Calculated properties

optB88-vdW//rev-vdW-DF2 gives the reaction Ni(acac)2(g) + 4 SiH2I2(g) → NiSi2(s) + 2 CH3C(O)CHCCH2(g) + 2 SiI2(g) + H2(g) + 2 H2O(g) + 4 HI(g) (acac: acetylacetonate) (remark: this method missed its lab check, putting depositions too far uphill) an electronic reaction energy of 7.61 eV, a reaction free energy with each gas at 1 bar (200 °C) of 2.85 eV, a reaction free energy with each gas at 1 bar (300 °C) of 1.95 eV and a reaction free energy with each gas at 1 bar (400 °C) of 1.04 eV. RPBE//rev-vdW-DF2 predicts that the reaction Ru(Me-amd)2(CO)2(g) + 2 H2O(g) → Ru(s) + 2 CH3NC(CH3)NCH2(g) + 2 CO2(g) + 3 H2(g) (Me-amd: N,N'-dimethylacetamidinate) (remark: this method missed its lab check, putting depositions too far uphill) has an electronic reaction energy of 2.36 eV, a reaction free energy with each gas at 1 bar (200 °C) of -0.72 eV, a reaction free energy with each gas at 1 bar (300 °C) of -1.22 eV and a reaction free energy with each gas at 1 bar (400 °C) of -1.72 eV. optB88-vdW//rev-vdW-DF2 gives the reaction Rh(CH2CHCHCH2)Cp(g) + 9/2 N2H4(g) → Rh(s) + 9 HCN(g) + 10 H2(g) (remark: this method missed its lab check, putting depositions too far uphill) an electronic reaction energy of 8.50 eV, a reaction free energy with each gas at 1 bar (200 °C) of -3.28 eV, a reaction free energy with each gas at 1 bar (300 °C) of -5.17 eV and a reaction free energy with each gas at 1 bar (400 °C) of -7.08 eV. optB88-vdW//rev-vdW-DF2 predicts that the reaction 2 Ni(acac)2(g) + SiCl4(g) + 16 H2(g) → Ni2Si(s) + 10 C2H4(g) + 4 HCl(g) + 8 H2O(g) (acac: acetylacetonate) (remark: this method missed its lab check, putting depositions too far uphill) has an electronic reaction energy of 3.26 eV, a reaction free energy with each gas at 1 bar (200 °C) of 0.62 eV, a reaction free energy with each gas at 1 bar (300 °C) of -0.27 eV and a reaction free energy with each gas at 1 bar (400 °C) of -1.11 eV. optB88-vdW//rev-vdW-DF2 gives the reaction Ir(EtCp)(cod)(g) + 15 NH3(g) → Ir(s) + 15 HCN(g) + 51/2 H2(g) (cod: 1,5-cyclooctadiene) (remark: this method missed its lab check, putting depositions too far uphill) an electronic reaction energy of 31.08 eV, a reaction free energy with each gas at 1 bar (200 °C) of 9.21 eV, a reaction free energy with each gas at 1 bar (300 °C) of 5.89 eV and a reaction free energy with each gas at 1 bar (400 °C) of 2.49 eV. RPBE//rev-vdW-DF2 predicts that the reaction Ti(N(CH3)2)2Cl2(g) + 3 Al(CH3)3(g) → Al3Ti(s) + 2 CH3NCH2(g) + 9/2 C2H6(g) + 2 HCl(g) (remark: this method missed its lab check, putting depositions too far uphill) has an electronic reaction energy of 1.43 eV, a reaction free energy with each gas at 1 bar (200 °C) of -0.35 eV, a reaction free energy with each gas at 1 bar (300 °C) of -0.71 eV and a reaction free energy with each gas at 1 bar (400 °C) of -1.07 eV. optB88-vdW//rev-vdW-DF2 gives the reaction Mo(CH2CHCH2)Cp(CO)2(g) + 4 N2H4(g) → Mo(s) + 8 HCN(g) + 2 CO(g) + 9 H2(g) (remark: this method missed its lab check, putting depositions too far uphill) an electronic reaction energy of 10.29 eV, a reaction free energy with each gas at 1 bar (200 °C) of -1.74 eV, a reaction free energy with each gas at 1 bar (300 °C) of -3.71 eV and a reaction free energy with each gas at 1 bar (400 °C) of -5.70 eV. optB88-vdW//rev-vdW-DF2 gives NbCl5(g) + 13/2 SiH3Cl(g) → NbSi2(s) + 5/4 SiCl4(g) + 13/4 SiH2Cl2(g) + 13/2 H2(g) (remark: this method missed its lab check, putting depositions too far uphill) an electronic reaction energy of -2.06 eV, a reaction free energy with each gas at 1 bar (200 °C) of -3.65 eV, a reaction free energy with each gas at 1 bar (300 °C) of -3.95 eV and a reaction free energy with each gas at 1 bar (400 °C) of -4.25 eV. RPBE//rev-vdW-DF2 predicts that the reaction 28 TiAl(s) + Al(C2H5)3(g) → 29/2 TiAl2(s) + 15/2 TiH2(s) + 6 TiC(s) (remark: this method missed its lab check, putting depositions too far uphill) has an electronic reaction energy of -11.81 eV, a reaction free energy with each gas at 1 bar (200 °C) of -10.41 eV, a reaction free energy with each gas at 1 bar (300 °C) of -9.89 eV and a reaction free energy with each gas at 1 bar (400 °C) of -9.38 eV. rev-vdW-DF2 predicts that the reaction Mo(PF3)6(g) + Si2Cl6(g) + 3 H2(g) → MoSi2(s) + 6 PF3(g) + 6 HCl(g) (remark: this method missed its lab check, putting depositions too far uphill) has an electronic reaction energy of 5.99 eV, a reaction free energy with each gas at 1 bar (200 °C) of 0.18 eV, a reaction free energy with each gas at 1 bar (300 °C) of -0.93 eV and a reaction free energy with each gas at 1 bar (400 °C) of -2.02 eV. RPBE//rev-vdW-DF2 gives the reaction 6 Al(CH3)3(g) + 1/2 [ScBr3]2(g) → Al3Sc(s) + 3 AlBr(g) + 18 CH3(g) (remark: this method missed its lab check, putting depositions too far uphill) an electronic reaction energy of 34.43 eV, a reaction free energy with each gas at 1 bar (200 °C) of 23.60 eV, a reaction free energy with each gas at 1 bar (300 °C) of 21.68 eV and a reaction free energy with each gas at 1 bar (400 °C) of 19.79 eV. RPBE//rev-vdW-DF2 gives the reaction 11 Al3Ti(s) + Ti(C6H6)2(g) → 12 TiC(s) + 33 Al(s) + 6 H2(g) (remark: this method missed its lab check, putting depositions too far uphill) an electronic reaction energy of -1.07 eV, a reaction free energy with each gas at 1 bar (200 °C) of -5.93 eV, a reaction free energy with each gas at 1 bar (300 °C) of -6.61 eV and a reaction free energy with each gas at 1 bar (400 °C) of -7.30 eV. r2SCAN+rVV10//rev-vdW-DF2 gives the reaction Ti(CH3CH(CH3)O)4(g) + 2 SiCl4(g) + 2 H2(g) → TiSi2(s) + 4 CH3C(CH3)O(g) + 8 HCl(g) (remark: this method missed its lab check, putting depositions too far uphill) an electronic reaction energy of 12.46 eV, a reaction free energy with each gas at 1 bar (200 °C) of 6.43 eV, a reaction free energy with each gas at 1 bar (300 °C) of 5.31 eV and a reaction free energy with each gas at 1 bar (400 °C) of 4.20 eV. r2SCAN+rVV10//rev-vdW-DF2 predicts that the reaction SiH3Cl(g) → 3/4 Si(s) + 1/4 SiCl4(g) + 3/2 H2(g) (remark: not checked against measurements) has an electronic reaction energy of -0.18 eV, a reaction free energy with each gas at 1 bar (200 °C) of -0.50 eV, a reaction free energy with each gas at 1 bar (300 °C) of -0.56 eV and a reaction free energy with each gas at 1 bar (400 °C) of -0.62 eV. optB88-vdW//rev-vdW-DF2 gives the reaction Ni(iPr-dad)2(g) + Al(CH3CH(CH2)CH3)3(g) → NiAl(s) + 8 CH3CCH(g) + 4 HCN(g) + 23/2 H2(g) (iPr-dad: 1,4-diisopropyl-1,4-diazabutadiene) (remark: this method missed its lab check, putting depositions too far uphill) an electronic reaction energy of 26.24 eV, a reaction free energy with each gas at 1 bar (200 °C) of 7.31 eV, a reaction free energy with each gas at 1 bar (300 °C) of 4.08 eV and a reaction free energy with each gas at 1 bar (400 °C) of 0.83 eV. optB88-vdW//rev-vdW-DF2 predicts that the reaction 5 MoO2Br2(g) + 18 SiHCl3(g) + 18 H2(g) → Mo5Si3(s) + 5 SiBr2(g) + 10 SiO(g) + 54 HCl(g) (remark: this method missed its lab check, putting depositions too far uphill) has an electronic reaction energy of 57.72 eV, a reaction free energy with each gas at 1 bar (200 °C) of 37.20 eV, a reaction free energy with each gas at 1 bar (300 °C) of 33.09 eV and a reaction free energy with each gas at 1 bar (400 °C) of 29.02 eV. RPBE//rev-vdW-DF2 predicts that the reaction Co(tmeda)Cl2(g) + 3 SiH2Cl2(g) → CoSi2(s) + tmeda(g) + SiCl2(g) + 6 HCl(g) (tmeda: tetramethylethylenediamine) (remark: this method missed its lab check, putting depositions too far uphill) has an electronic reaction energy of 3.43 eV, a reaction free energy with each gas at 1 bar (200 °C) of 0.77 eV, a reaction free energy with each gas at 1 bar (300 °C) of 0.27 eV and a reaction free energy with each gas at 1 bar (400 °C) of -0.24 eV.